Calculated properties

compound; space group; theory; result
Rb4IrO5; I4; r2SCAN shifted to the HSE06 gap; "zero-frequency electronic refractive index 1.93; electronic dielectric constant 3.73; index of refraction at 589 nm 2.07; long-wavelength Δn 0.215; birefringence at a wavelength of 589 nm 0.319; direct absorption onset at α = 1 μm⁻¹ 2.44 eV"
ErRhIn; P-62m; r²SCAN; "interband contribution to ε2 at 3 eV 13; interband contribution to ε2 at 5 eV 6.9"